DFT results

Crystal; Symmetry; Functional; Vibrational Helmholtz free energy at 50 K [meV/atom]; Vibrational Helmholtz free energy at 100 K [meV/atom]; Vibrational Helmholtz free energy at 200 K [meV/atom]; Vibrational Helmholtz free energy at 298 K [meV/atom]; Vibrational Helmholtz free energy at 600 K [meV/atom]; Vibrational Helmholtz free energy at 1000 K [meV/atom]
beta-RuP4; P-1; r2SCAN meta-GGA; 61; 60; 53; 38; -46; -214
ErFe₂B₂ (erbium iron boride); No. 139; r2SCAN meta-GGA; 58; 56; 46; 27; -67; -248
Ba₂N₂Si; No. 64; r2SCAN meta-GGA; 47; 43; 24; -3; -128; -350
Sr₂CoReO₆ (strontium cobalt rhenium oxide); No. 148; r²SCAN+U; 54; 52; 39; 18; -85; -279
Ca₆S₅Se; No. 12; r2SCAN meta-GGA; 36; 33; 18; -7; -127; -345
MoOF3; Cm; r²SCAN+U+rVV10; 63; 61; 50; 31; -63; -244
NbSb2; C2/m; r2SCAN meta-GGA; 28; 25; 5; -26; -163; -404
Sr2Ti6O13; C2/m; r²SCAN+U; 66; 64; 55; 39; -48; -218
Pb2As3O6Br; P21/m; r2SCAN meta-GGA; 51; 47; 28; 2; -119; -335
Ag₂CrF₇Ni weberite; -; r²SCAN+U; 46; 43; 27; 3; -113; -323
CuNa₂S₃Sb; No. 14; r2SCAN meta-GGA; 30; 25; 4; -27; -168; -413
Rb₂Co₃S₄ (rubidium cobalt sulfide); No. 72; r2SCAN meta-GGA; 32; 27; 7; -24; -161; -402
Na₃Ca₃GaP₄ (sodium calcium gallium phosphide); No. 186; r2SCAN meta-GGA; 34; 31; 14; -13; -139; -365
CaTi₄O₈ (calcium titanium oxide); No. 2; r²SCAN+U; 70; 69; 62; 48; -30; -189
Ba2MgZrSe5; Cmc21; r²SCAN+rVV10; 24; 18; -6; -42; -196; -460
BiRuS; P21/c; r2SCAN meta-GGA; 38; 35; 19; -8; -129; -350